Calculated properties

CrPt$_{6}$Ga in P4/mmm by r²SCAN => magnetic moment 0.38 μ_B/atom
ZrPt$_{6}$In in P4/mmm by r²SCAN => abs. cross section per particle volume (small sphere in water, 400–700 nm) 9.2 μm²/μm³, abs. cross section per particle volume (small sphere in water, 700–1350 nm) 2.8 μm²/μm³